Simulation summary

We ran DFT-PBE on the cubic Rh(001) surface [Fm-3m] (film 9.6 angstroms in thickness) and found that its average DOS within approximately ±0.2 eV of the Fermi level is 1.606 states/eV per atom.

We ran r2SCAN+rVV10 on a nanosheet of orthorhombic TiOCl [Pmmn] (1L) and found that its average DOS within approximately ±0.2 eV of the Fermi level is 0.503 states/eV per atom.

When the hcp Cu(0001) surface (film 10.5 angstroms in thickness) is calculated with PW91 (remark: doubtful), the average DOS within approximately ±0.2 eV of the Fermi level is 0.299 states/eV per atom.

When the (10-10) surface of TaTiB2 [R-3m] (3.7 Å film) is calculated with AM05, the average DOS within approximately ±0.2 eV of the Fermi level is 0.638 states/eV per atom.

When the L10 NiZn(110) surface [P4/mmm] (film 5.8 angstroms in thickness) is calculated with DFT (LDA) (remark: doubtful), the average DOS within approximately ±0.2 eV of the Fermi level is 0.390 states/eV per atom.

When monoclinic Mo2CoS4 [C2/m] is calculated with BLYP, the average DOS within approximately ±0.2 eV of the Fermi level is 0.484 states/eV per atom.

When cubic ScN is calculated with DFT (LDA), the average DOS within approximately ±0.2 eV of the Fermi level is 0.034 states/eV per atom.

We ran DFT-PBEsol on rhombohedral AlB4As5 [R3m] and found that its average DOS within approximately ±0.2 eV of the Fermi level is 0.094 states/eV per atom.

When trigonal Ga2NAs [P3m1] is calculated with WC, the average DOS within approximately ±0.2 eV of the Fermi level is 0.141 states/eV per atom.

When tetragonal FeRu [P4/mmm] is calculated with RPBE (remark: doubtful), the average DOS within approximately ±0.2 eV of the Fermi level is 1.357 states/eV per atom and the mean Fermi velocity ⟨vF⟩ is 4.418 10⁵ m/s.

We ran DFT (r2SCAN) on the monoclinic Ru3Co(001) surface [C2/m] (film 4.6 angstroms in thickness) and found that its average DOS within approximately ±0.2 eV of the Fermi level is 1.397 states/eV per atom.

We ran WC on the orthorhombic Ti2TaMo3(010) surface [Cmmm] (film 6.9 angstroms in thickness) and found that its average DOS within approximately ±0.2 eV of the Fermi level is 1.154 states/eV per atom.